formula	space group	system	functional	remark	energy of substitution [eV]
RbAgC2	P4/mmm	As substituting for C, 1 in 16	DFT (r2SCAN)	-	1.8
AlBP2	Pmn21	Zn substituting for Al, 1 in 8	DFT (r2SCAN)	-	0.9
2H-tungsten disulfide	P6_3/mmc, hexagonal	Si incorporated on the S sublattice, on 1 of 16 sublattice sites	r2SCAN+D3(BJ)	-	4.0
ε-Fe5Al8	-	Zn incorporated on the Fe sublattice (13-fold site), on 1 of 10 sublattice sites	hybrid DFT (HSE06)	doubtful	0.2